{"compound": "P42/nmc ZrO2(100), distorted by relaxation, on P-6m2 WC(11-20)", "method": "r2SCAN+rVV10", "remark": "it rests on a soft mode; an idealized interface; this method failed its lab check", "relaxed-ion interfacial 1/C [m²/F]": -4.1, "ΔEOT (relaxed ions) [angstrom]": -1.4}
{"compound": "Fm-3m SrF2(110) on Fm-3m Al(110)", "method": "r2SCAN+rVV10", "remark": "an idealized interface; this method failed its lab check", "relaxed-ion interfacial 1/C [m²/F]": -3.8, "ΔEOT (relaxed ions) [angstrom]": -1.3}
{"compound": "Pm-3m SrTiO3(100), distorted by relaxation, on Pnma SrRuO3(010)", "method": "r2SCAN+rVV10", "remark": "it rests on a soft mode; an idealized interface; this method failed its lab check", "relaxed-ion interfacial 1/C [m²/F]": 1.7, "ΔEOT (relaxed ions) [angstrom]": 0.6}
{"compound": "P63mc AlN(10-10) on Pnma NiSi(011)", "method": "r2SCAN+rVV10", "remark": "an idealized interface; this method failed its lab check", "relaxed-ion interfacial 1/C [m²/F]": -0.6, "ΔEOT (relaxed ions) [angstrom]": -0.2}
{"compound": "LaScO3(111)/Mo2N(101) interface, which rearranged", "method": "r2SCAN+rVV10", "remark": "an idealized interface; this method failed its lab check", "relaxed-ion interfacial 1/C [m²/F]": 0.2, "ΔEOT (relaxed ions) [angstrom]": 0.1}
{"compound": "MgAl2O4(110)/Mo(110) interface", "method": "r2SCAN+rVV10", "remark": "an idealized interface; this method failed its lab check", "relaxed-ion interfacial 1/C [m²/F]": -1.3, "ΔEOT (relaxed ions) [angstrom]": -0.5}
{"compound": "monoclinic HfO2(10-1)/TiAl(101) interface", "method": "r2SCAN+rVV10", "remark": "an idealized interface; this method failed its lab check", "relaxed-ion interfacial 1/C [m²/F]": -0.6, "ΔEOT (relaxed ions) [angstrom]": -0.2}
{"compound": "P42/nmc HfO2(101) on monolayer HfS2", "method": "r2SCAN+rVV10", "remark": "it rests on a soft mode; an idealized interface; this method failed its lab check", "relaxed-ion interfacial 1/C [m²/F]": 5.3, "ΔEOT (relaxed ions) [angstrom]": 1.8}
{"compound": "trigonal SiO2(10-10)/WC(11-20) interface", "method": "r2SCAN+rVV10", "remark": "an idealized interface; this method failed its lab check", "relaxed-ion interfacial 1/C [m²/F]": -1.6, "ΔEOT (relaxed ions) [angstrom]": -0.5}
{"compound": "Pca21 HfO2(110) on Pm-3m NiAl(110)", "method": "r2SCAN+rVV10", "remark": "an idealized interface; this method failed its lab check", "relaxed-ion interfacial 1/C [m²/F]": 0.8, "ΔEOT (relaxed ions) [angstrom]": 0.3}
{"compound": "triclinic HfZrO4(101)/Ag(110) interface", "method": "r2SCAN+rVV10", "remark": "an idealized interface; this method failed its lab check", "relaxed-ion interfacial 1/C [m²/F]": 2.4, "ΔEOT (relaxed ions) [angstrom]": 0.8}
{"compound": "cubic ZrO2(110)/Mo(110) interface", "method": "r2SCAN+rVV10", "remark": "it rests on a soft mode; an idealized interface; this method failed its lab check", "relaxed-ion interfacial 1/C [m²/F]": -1.0, "ΔEOT (relaxed ions) [angstrom]": -0.3}
{"compound": "Si2N2O(010)/Ta(100) interface", "method": "r2SCAN+rVV10", "remark": "an idealized interface; this method failed its lab check", "relaxed-ion interfacial 1/C [m²/F]": -1.0, "ΔEOT (relaxed ions) [angstrom]": -0.4}
{"compound": "TiO2(101) (P4_2/mnm)/Rh(111) interface", "method": "r2SCAN+rVV10", "remark": "it rests on a soft mode; an idealized interface; this method failed its lab check", "relaxed-ion interfacial 1/C [m²/F]": -1.0, "ΔEOT (relaxed ions) [angstrom]": -0.4}